formula & space group & case & theory & remark & result \\
\hline
TiNbSi & P-62m & (10-10) surface, 17.6 Å film & PBEsol & - & work function 4.23 eV \\
rhombohedral Bi2Te3 & R-3m & Na substituting for Bi, 1 in 14 & HSE06 & doubtful: it includes the strain energy of another functional's geometry & substitutional energy 0.30 eV \\
La$_2$RhFeSi$_4$ & Pm & - & MACE-MPA-0 (machine-learned potential) & - & average volume per atom 18.6 Å³/atom \\
ScHfZr$_2$N & P2/m & substitutional W on the Sc site ($\mathrm{W_{Sc}}$), 1 in 6 & PBEsol & - & density of states within about 0.4 eV of the Fermi energy 0.814 states/eV per atom \\